DFT results

CaBiO3 (R3, rhombohedral) by r2SCAN => D_calc 6.60 g/cm^3, atomisation energy per atom 4.57 eV per atom
K2SnTe3 (Cmcm, orthorhombic) by r2SCAN => D_calc 3.88 g/cm^3, E_compound − E_competing phases 125 meV/atom, atomisation energy per atom 2.67 eV per atom, N(EF) 0.19 per eV per atom
Cs3GeTe3 (C2/c) by r2SCAN+rVV10 => D_calc 4.65 g/cm^3, E_compound − E_competing phases -66 meV/atom, atomisation energy per atom 3.00 eV per atom
Ge3Se2I2 (R-3m, rhombohedral) by r2SCAN+rVV10 => D_calc 5.48 g/cm^3, E_compound − E_competing phases 59 meV/atom, atomisation energy per atom 3.14 eV per atom
ZnIn2SnAs4 (I-4, tetragonal) by r2SCAN+rVV10 => D_calc 5.59 g/cm^3, E_compound − E_competing phases 2 meV/atom, atomisation energy per atom 3.14 eV per atom
Nb2CS2 (P3m1, trigonal) by HSE06+D3 => D_calc 5.89 g/cm^3, E_compound − E_competing phases 30 meV/atom
BiScS3 (P2_1/m, monoclinic) by r2SCAN => D_calc 4.46 g/cm^3, E_compound − E_competing phases 35 meV/atom, atomisation energy per atom 4.29 eV per atom
Lu3Sc4MgIr8 (Pmmm, orthorhombic) by r2SCAN => D_calc 13.79 g/cm^3, E_compound − E_competing phases 11 meV/atom, atomisation energy per atom 6.48 eV per atom, N(EF) 0.18 per eV per atom
AgBiP2Se6 (P312, trigonal) by r2SCAN => D_calc 5.03 g/cm^3, E_compound − E_competing phases -16 meV/atom, atomisation energy per atom 2.95 eV per atom
TlPF6 (R-3m, rhombohedral) by r2SCAN+rVV10 => D_calc 5.10 g/cm^3, E_compound − E_competing phases 6 meV/atom, atomisation energy per atom 4.11 eV per atom; vs experimental value: TlPF6 (cubic, Fm-3m): density 4.6 g/cm³
CaGeN2 (I-42d) by r2SCAN => D_calc 4.43 g/cm^3, E_compound − E_competing phases 6 meV/atom, atomisation energy per atom 4.67 eV per atom
B2 DyMg by r2SCAN => D_calc 5.71 g/cm^3, N(EF) 1.28 per eV per atom
Ca3Y2C10 (Immm) by r2SCAN => D_calc 3.13 g/cm^3, E_compound − E_competing phases 85 meV/atom, atomisation energy per atom 6.26 eV per atom, N(EF) 0.15 per eV per atom
RuCu7H6 (Fm-3m, cubic) by r2SCAN => D_calc 8.23 g/cm^3, E_compound − E_competing phases 150 meV/atom, atomisation energy per atom 3.25 eV per atom, N(EF) 0.19 per eV per atom
BiO2 (C2/c, monoclinic) by r2SCAN => D_calc 9.34 g/cm^3, E_compound − E_competing phases -1 meV/atom, atomisation energy per atom 3.75 eV per atom
W3O7N (Amm2, orthorhombic) by r2SCAN => D_calc 7.63 g/cm^3, E_compound − E_competing phases 47 meV/atom, atomisation energy per atom 6.43 eV per atom, N(EF) 0.19 per eV per atom